A sheet of MoReS3Se (Pm) (1 layer) was studied in PBE+D3(BJ), where its formation energy equals -0.52 eV/atom. Within PBE, Ir3PtAg4 (P-6m2) is found to have an atomic volume of 16.1 Å3/atom. Within PBEsol, a (111)-oriented Cd<sub>3</sub>Nb surface (Pm-3m) (12.2 Å thick layer) is found to have an average nearest-neighbor distance of 2.937 Å, a geometric slab thickness excluding atomic radii of 9.966 Å and a shortest interatomic distance d<sub>min</sub> of 2.877 Å. A neutral O vacancy (site 2 of 6) in Hf3ZrO8 (Amm2) (24-atom cell, from the pure elements) was studied in PBE, where its formation enthalpy equals 6.32 eV. Within PBEsol, a (110)-oriented Ni<sub>3</sub>Fe<sub>2</sub>Ru surface (P4/mmm) (7.1 Å thick layer) is found to have a near-Fermi-level density of states (DOS, window half-width ≈ 0.2 eV) of 1.145 states/eV per atom, an electron spin polarization in an energy window around E<sub>F</sub> of -22.19 % and a largest local magnetic moment (spin contribution) of 2.912 μ_B. a (11-20)-oriented Al<sub>2</sub>NP surface (P3m1) (6.9 Å thick layer) was studied in HSE06+D3(BJ), where its calculated electronic band gap equals 2.40 eV. Within r²SCAN, Ni substituting for Si in Ta2Si (I4/mcm) (1 in 8) is found to have a substitutional energy of 0.38 eV. Within HSE06@PBE, AlGa<sub>2</sub>InP<sub>3</sub>As (Cm) is found to have a calculated electronic band gap of 1.43 eV. Within PBE, AlLuO<sub>3</sub> (R3c) (remark: doubtful: it includes the strain energy of another functional's geometry) is found to have a formation energy of -3.16 eV/atom. MgZn3CdO5 (Cm) was studied in SevenNet-0 (machine-learned potential), where its formation energy equals -1.61 eV/atom. Within r²SCAN, Ba on the Sr site in SrGe<sub>2</sub> (P-3m1) (1 of 9 replaced) (remark: doubtful: it includes the strain energy of another functional's geometry) is found to have a substitutional energy of 0.10 eV. a (010)-oriented GaIn<sub>2</sub>As<sub>2</sub>Sb surface (Imm2) (12.9 Å thick layer) was studied in LDA, where its IP equals 4.68 eV. ordered Cd<sub>0.5</sub>Zn<sub>0.5</sub>O (P3m1) was studied in PBE0, where its calculated largest eigenvalue gap in the neighborhood of the Fermi level equals 1.849 eV and its calculated HOMO-LUMO energy gap ΔE<sub>HL</sub> equals 1.849 eV. Within PBE, a (001) film of MgO (about 8 Å thick) is found to have a calculated direct band gap of 3.685 eV. ordered InSe<sub>0.5</sub>S<sub>0.5</sub> (P4/mmm) was studied in LDA, where its near-Fermi-level density of states (DOS, window half-width ≈ 0.4 eV) equals 0.455 states/eV per atom and its largest normal-mode wavenumber at the simulation cell's Brillouin-zone center equals 183.1 cm-1. Within rSCAN, a (110)-oriented CaSrPCl surface (P4/mmm) (12.1 Å thick layer) is found to have a CBM depth below vacuum of 2.54 eV. A neutral N-site vacancy (site 8 of 8) in GeSi<sub>2</sub>N<sub>4</sub> (Pm) (relative to the pure elements, supercell of 28 atoms) was studied in PBEsol (remark: doubtful), where its formation enthalpy equals 5.64 eV. Within optB88-vdW, HgMgGeSe<sub>4</sub> (C2) is found to have an atomic volume of 27.6 Å3/atom. I substituting for Te in Sn4S5Te2Se (Cm) (16.7% I) was studied in PBE, where its near-Fermi-level density of states (DOS, window half-width ≈ 0.4 eV) equals 0.177 states/eV per atom. In experiments on Te (hexagonal, P3121), the work function is 4.95 eV. Within r²SCAN, the (10-11) surface of trigonal Te (P3121) (11.6 Å film) is found to have a work function Φ of 5.34 eV. Within LDA, a film with its surfaces parallel to the (10-10) planes of NbN (roughly 10 angstroms thick) is found to have a near-Fermi-level density of states (DOS, window half-width ≈ 0.2 eV) of 0.536 states/eV per atom. Within r²SCAN, a neutral O-site vacancy (site 4 of 5) in In<sub>2</sub>GeSiO<sub>7</sub> (Cm) (relative to the pure elements, supercell of 33 atoms) is found to have a formation enthalpy of 5.67 eV. Within PBEsol, LaKC<sub>2</sub>O<sub>6</sub> (Pmn2<sub>1</sub>) is found to have an ε<sub>∞</sub> (isotropic average) of 2.912. Within rVV10, a (100)-oriented tetragonal HfO<sub>2</sub> surface (5.4 Å thick layer) is found to have an IP of 4.93 eV. A neutral Na vacancy in NaYS2 (R-3m) (28-atom cell, from the pure elements) was studied in r²SCAN, where its formation enthalpy equals 4.01 eV. Within HSE06@PBE, the (100) surface of HfGeO4 (Cmmm) (13.1 Å film) is found to have an IP of 9.19 eV. Ru3Ni2Si10 (Immm) was studied in r²SCAN+rVV10, where its near-Fermi-level density of states (DOS, window half-width ≈ 0.4 eV) equals 0.385 states/eV per atom. In the lab, bulk CuZn (Pm-3m) shows a band gap of 0 eV (metallic, no gap). The (110) surface of β-brass (CuZn) (Pm-3m) (6.2 Å film) was studied in optB88-vdW, where its calculated electronic band gap equals 0.00 eV. Within PBE+D3(BJ), NiPS<sub>3</sub> (C2/m) (remark: not the ground state) is found to have an atomic volume of 17.7 Å3/atom. Within r²SCAN, a two-dimensional (2D) nanosheet of Pt<sub>3</sub>SeS<sub>5</sub> (remark: doubtful) is found to have an IP of 6.63 eV. ZnHgSeS (P3m1) was studied in Stillinger-Weber (force field), where its atomic volume equals 23.8 Å3/atom. Within PBE+D3, a (010)-oriented Zn<sub>3</sub>Hg<sub>2</sub>SeTe<sub>4</sub> surface (Imm2) (6.5 Å thick layer) is found to have a CBM depth below vacuum of 3.69 eV.